compound & space group & method & result \\
\hline
rhombohedral UBr₂F & R3m & r2SCAN+rVV10 & net spin moment 0.8 μ_B/atom \\
Mg$_2$Pt$_2$Sn & Immm & DFT (r2SCAN) & L* value 76; a* (CIELAB colour) 3; CIE 1976 b* coordinate 12; metric chroma C*$_{ab}$ 13 \\
AuCaPtSb$_2$ & P2$_1$/m & DFT (r2SCAN) & V$_{zz}$ at the Ca nucleus 0.22 ×10²¹ V/m²; calcium electric field gradient (EFG) asymmetry parameter 0.85; magnitude of e²qQ/h at the Ca site 0.215 MHz; highest NQR transition frequency for Ca 0.043 MHz \\
double perovskite FeLaNaO$_6$W & - & r2SCAN+U & b-axis hole effective mass 2.2 m_e \\
C$_{16}$H$_{15}$ClN$_2$OS & P$\bar{1}$ & hybrid DFT (HSE06) & calculated band-gap energy 3.4 eV \\
Bi$_2$O$_5$Ti & Cmc2$_1$ & DFT (r2SCAN) & first-order pressure coefficient of the electronic gap 30.0 meV/GPa; calculated V(dE_g/dV) -1.17 eV; calculated volume deformation potential of the minimum direct band gap -1.17 eV; bulk modulus of elasticity 39.0 GPa \\
Al$_2$NbPd$_3$ & P4/mmm & DFT (r2SCAN) & density of states at the Fermi level 0.60 per eV per atom \\
Cu$_2$Mg$_2$Pt$_3$ & Cmmm & DFT (r2SCAN) & average imaginary part of the interband relative permittivity (800–2500 nm) 31 \\
Al$_7$Ca$_3$Mg$_2$ & R$\bar{3}$m & DFT (r2SCAN) & Im ε$_{inter}$ at ħω = 3 eV 15; Im ε$_{inter}$ at ħω = 5 eV 3.6 \\
Al$_3$AuY$_2$Zn$_4$ & P$\bar{4}$m2 & DFT (r2SCAN) & average volume of yttrium atoms by Bader partitioning 16.8 Å³; average volume of gold atoms by Bader partitioning 26.1 Å³; average volume of zinc atoms by Bader partitioning 21.2 Å³; average volume of aluminum atoms by Bader partitioning 13.4 Å³ \\
B$_{10}$CaH$_4$Li$_4$O$_{20}$ & Pnc2 & DFT (r2SCAN) & C44 24.5 GPa; C55 35.7 GPa; C66 72.3 GPa \\
Bi$_4$Rh$_2$Sr$_3$ & C2/m & r2SCAN+rVV10 & C11 67.5 GPa; C12 47.1 GPa; C13 30.7 GPa; C22 97.4 GPa; C23 31.5 GPa; C33 72.3 GPa \\
CoGe$_2$Sc$_2$ & C2/m & DFT (r2SCAN) & C46 0.4 GPa \\
NaP$_5$ & Pnma & DFT (r2SCAN) & m$_e$* along b 0.45 m_e; electron m* (∥ c) 0.71 m_e; conduction-band effective mass along a 0.82 m_e \\
Bi$_3$F$_{10}$Tl & Fm$\bar{3}$m & DFT (r2SCAN) & V/N 16 Å^3/atom \\
AcAtS & R$\bar{3}$m & r2SCAN+rVV10 & calculated band-gap energy 3.0 eV \\